Calculated properties

At the r2SCAN+rVV10 level, the etch step (*O)2SiF2 + HF(g) + H2O(g) → (*O)SiF3 + *OH + H2O(g) (HF breaking the Si-O back bond, with H2O as the proton's relay; once the site has reacted with 1 HF) on amorphous SiO2 with 1.4 free OH per nm² (at the Si that starts bonded to F at 1.58, F at 1.58, O at 1.59 and O at 1.60 Å, whose 1.60 Å bond breaks, 1.45 nm² cell) (remark: one patch of a glass that a learned potential made; one site of one small amorphous model; the surface is metastable, as it has a lower form) shows a change in the cell's outward dipole (after the step, with any gaseous product gone, from the surface before the step) of 0.10 e Å.

According to r2SCAN+rVV10, the etch step (*Si)2SiI2 → the surface without it + SiI2(g) (SiI2 leaving; once the site has reacted with 1 HI) on hydrogen-terminated silicon (111) with one Si-H bond per top-layer atom (in-plane cell area of 1.15 nm²) (remark: the saddle may be that of another motion) has a change in the cell's outward dipole (at the transition state, from the surface before the step) of 0.01 e Å.

At the r2SCAN+rVV10 level, the etch step (*Ge)SiH2(OH) + HF(g) + H2O(g) → *GeH + H2O(g) + SiH2F(OH)(g) (HF breaking the last Si-Ge back bond, with H2O as the proton's relay) on hydrogen-terminated germanium (111) with one Ge-H bond per top-layer atom (in-plane cell area of 1.25 nm²) shows a change in the cell's outward dipole (after the step, with any gaseous product gone, from the surface before the step) of 0.11 e Å.